We ran rev-vdW-DF2 on Ag₂AuCu₂ (Cm, #8) (remark: doubtful: it includes the strain energy of another functional's geometry) and found that its enthalpy of formation is 0.0 eV atom⁻¹.